At the HSE06 on r2SCAN geometries level, the recoil ejection of SiBr from the surface of H/Si(111) (initially one H atop each surface Si) with 2.6 × 10¹⁴ cm⁻² of the H replaced by Br (SiBr group with 3 Si–Si bonds to the solid and its Si at 2.25 Å below the outermost atom, launched as a whole along the outward normal, 1.15 nm² surface cell, T = 0 K) (remark: the same calculation in r2SCAN missed its lab check on differences between elements' cohesive energies) shows an unrelaxed removal energy of neutral SiBr (all atoms fixed) of 6.42 eV.